Calculated properties

Calculations on Mn6Co5Ga (Cmmm) with r2SCAN yield a net spin moment of 2.26 μB/atom.

With r²SCAN+U, scaled to measurement, we obtain for ordered MgSe$_{0.5}$S$_{0.5}$ (P$\bar{4}$m2) a Mn²⁺ luminescence energy from r2SCAN+U of 2.36 eV.